DFT results

1T-TaS2 in P-3m1 / optB88-vdW / DOS near E<sub>F</sub> (about ±0.4 eV): 0.440 states/eV per atom
TaWS<sub>2</sub>Se<sub>2</sub> in P-6m2, Bi at the Ta position, 25% Bi / PBE+D3(BJ) (remark: doubtful: the average over energy may be far from the value at the Fermi level itself, and can even change the other way) / DOS near E<sub>F</sub> (about ±0.4 eV): 0.311 states/eV per atom
NaAlSi in P4/nmm / LDA / DOS near E<sub>F</sub> (about ±0.4 eV): 0.156 states/eV per atom
TaWN<sub>2</sub> in Pmm2 / rSCAN / DOS near E<sub>F</sub> (about ±0.4 eV): 0.371 states/eV per atom
Pd<sub>5</sub>AuAl<sub>9</sub> in P31m, far pair / LDA / DOS near E<sub>F</sub> (about ±0.4 eV): 0.221 states/eV per atom
Mo<sub>3</sub>VS<sub>8</sub> in Pmm2 / PBE+D3(BJ) / DOS near E<sub>F</sub> (about ±0.4 eV): 0.242 states/eV per atom
Ta2Nb2CN3 in Cmm2 / PBE / DOS near E<sub>F</sub> (about ±0.4 eV): 0.354 states/eV per atom / mixing enthalpy with respect to Pmm2 TaNbN<sub>2</sub> and Pmm2 TaNbC<sub>2</sub>: -26.40 meV atom⁻¹
ZrTa<sub>2</sub>C<sub>3</sub> in P2<sub>1</sub>/m / PBEsol / DOS near E<sub>F</sub> (about ±0.4 eV): 0.285 states/eV per atom
Hf2Zr3NbN6 in P3m1, Ta substituting for Nb, 1 in 4 / PBEsol / DOS near E<sub>F</sub> (about ±0.4 eV): 0.282 states/eV per atom
L12 Fe3Ni in Pm-3m / LDA / DOS near E<sub>F</sub> (about ±0.4 eV): 1.111 states/eV per atom / spin polarisation in the vicinity of the Fermi level: -59.36 % / largest on-site spin moment: 2.679 μB
ordered Sn<sub>0.5</sub>Ge<sub>0.25</sub>Si<sub>0.25</sub> in P3m1, neutral Si on the Sn site (next to 3 Ge and 1 Si), 32-atom cell / PBEsol+D3(BJ) / DOS near E<sub>F</sub> (about ±0.4 eV): 0.160 states/eV per atom
Na<sub>2</sub>Mn<sub>2</sub>CS in P4mm / PBE / DOS near E<sub>F</sub> (about ±0.4 eV): 0.581 states/eV per atom / spin polarisation in the vicinity of the Fermi level: -19.72 % / largest on-site spin moment: 1.436 μB
TiNbAl<sub>6</sub> in P4/mmm, Sn at the Al position (next to 8 Al and 4 Nb), 1 in 24 / r2SCAN / DOS near E<sub>F</sub> (about ±0.4 eV): 0.278 states/eV per atom
Fe3O4 in I41/amd / PBE (remark: not the ground state; doubtful) / DOS near E<sub>F</sub> (about ±0.4 eV): 0.967 states/eV per atom / spin polarisation in the vicinity of the Fermi level: -31.20 %
Si<sub>5</sub>C<sub>3</sub>Ge<sub>2</sub> in Cm, Ga at the Si position (site 2 of 5), 1 in 15 / PW91 / DOS near E<sub>F</sub> (about ±0.4 eV): 0.169 states/eV per atom
ordered Ta<sub>0.8</sub>Nb<sub>0.2</sub>C in R-3m, neutral C monovacancy (site 3 of 3), 40-atom cell / PBEsol / DOS near E<sub>F</sub> (about ±0.4 eV): 0.340 states/eV per atom
marcasite-type nickel diantimonide, Bi at the Sb position, 1 in 16 / MS2 / DOS near E<sub>F</sub> (about ±0.4 eV): 0.439 states/eV per atom
face-centered cubic titanium / LDA / DOS near E<sub>F</sub> (about ±0.4 eV): 1.635 states/eV per atom
MgSn<sub>2</sub>ZnO<sub>4</sub> in P4/mmm / RPBE / DOS near E<sub>F</sub> (about ±0.4 eV): 0.148 states/eV per atom
TaWSi<sub>4</sub> in C2/m, neutral W monovacancy, 36-atom cell / PBEsol / DOS near E<sub>F</sub> (about ±0.4 eV): 0.289 states/eV per atom
TiNiSi2 in Pmmm / r2SCAN / DOS near E<sub>F</sub> (about ±0.4 eV): 0.471 states/eV per atom
Ir7Pt in Cmmm, neutral Pt vacancy, 32-atom cell / PBEsol / DOS near E<sub>F</sub> (about ±0.4 eV): 1.013 states/eV per atom
Fe<sub>2</sub>Co<sub>6</sub>NiSi<sub>3</sub> in P-3m1, Ge at the Si position (14-fold site), 16.7% Ge / PBEsol / DOS near E<sub>F</sub> (about ±0.4 eV): 0.861 states/eV per atom / spin polarisation in the vicinity of the Fermi level: -44.16 % / total spin magnetic moment of the cell: 24.72 μB / largest on-site spin moment: 2.742 μB
NbWSe<sub>4</sub> in P-6m2, neutral Nb monovacancy, 24-atom cell / r2SCAN+D3(BJ) / DOS near E<sub>F</sub> (about ±0.4 eV): 0.260 states/eV per atom